DFT results

At the rev-vdW-DF2//r2SCAN+rVV10 level, MeOH adsorbed on AlN(10-10), with one F on each top Al and one H on each top N (coverage 1.08 per nm², intact) (remark: not checked against measurements) shows an adsorption energy (negative if bound) of -0.70 eV.
At the HISS level, V_As near the interface of coherently strained In0.5Ga0.5As on InP(001) (at a depth of 0.8 Å in the In0.5Ga0.5As from interface 1, with 1 Ga + 3 In as nearest neighbors) (remark: one site in one model; one charge is only metastable; not converged with the cell's size; the same calculation in HSE06 missed its lab check) shows a transition level above valence band of In0.5Ga0.5As (-1/-2) of 1.34 eV and a transition level above valence band of In0.5Ga0.5As (-2/-3) of 1.42 eV.